amorphous In-Ga-Zn-O (In:Ga:Zn = 1:1:2), O atom (of those within 4 Å) whose 1s level changes most at interstitial H (charge -1) by HSE06 ΔSCF on r2SCAN geometries (remark: not checked against measurements; a learned potential made the glass; without the cell's charged background, about 0.2 eV higher per unit of positive charge; some sites include a lasting rearrangement of the glass; most sites probably have a lower form) → avg. ΔBE(O 1s) (21 sites, vs. mean O BE of the defect-free film) -0.17 eV, minimum ΔEB(O 1s) over 21 sites, referenced to the mean for O in the defect-free film -0.77 eV, O 1s binding energy minus its mean over O atoms in the defect-free film, highest of 21 sites 0.47 eV, O 1s core-level binding energy shift relative to the O average in the defect-free film, averaged over the 5 sites bonded to 2 In and 2 Zn -0.26 eV, average O 1s binding energy shift of the 4 O atoms coordinated by 1 In, 1 Ga and 2 Zn, with respect to the O average in the defect-free film 0.14 eV
pristine (0001) facet of α-phase Al2O3, O atom (bonded to H and C, and to Al of the surface) of intact adsorbed EtOH, 0.73 nm⁻² coverage by HSE06 ΔSCF on r2SCAN+rVV10 geometries (remark: not checked against measurements) → core-level O 1s binding-energy shift (relative to O bonded to H and C in gaseous EtOH) 1.12 eV